monoclinic Hf2 Se3(010) surface (No. 15), thickness t = 22.3 Å
functional: r²SCAN
surface energy per unit area: 0.6 J m⁻²

NbPdSi (Pnma), (010) surface, 7.5 Å film
functional: HSE06
remark: doubtful: it includes the strain energy of another functional's geometry
surface energy per unit area: 2.5 J m⁻²

Y2FeCo3 (P63/mmc), (10-10) surface, 8.8 Å film
functional: GGA-PBEsol
surface energy per unit area: 1.6 J m⁻²

rhombohedral Mg1 Rh4 Sb2 Y1(11-20) surface (No. 166), thickness t = 11.1 Å
functional: GGA-PBEsol
surface energy per unit area: 1.2 J m⁻²

monoclinic Au2 Ca5(001) surface (No. 15), thickness t = 3.8 Å
functional: HSE12s
remark: doubtful: it includes the strain energy of another functional's geometry
surface energy per unit area: 0.6 J m⁻²

cubic Br6 Fr2 Pd1(111) surface (No. 225), thickness t = 12.4 Å
functional: r²SCAN
surface energy per unit area: 0.1 J m⁻²

orthorhombic Rh2 Si1(010) surface (No. 62), thickness t = 7.8 Å
functional: HSEsol
remark: doubtful: it includes the strain energy of another functional's geometry
surface energy per unit area: 2.5 J m⁻²

hexagonal Hf1 Sn6 V6(10-11) surface (No. 191), thickness t = 4.1 Å
functional: HSE06
remark: doubtful: it includes the strain energy of another functional's geometry
surface energy per unit area: 1.5 J m⁻²